Computed values

formula & space group & system & method & computed E$_g$^dir [eV] \\
\hline
rhombohedral MgCdC$_2$N$_4$ & R$\bar{3}$m & lattice parameters set to MgZnC$_2$N$_4$ values & GW (G₀W₀@r2SCAN) & 5.377 \\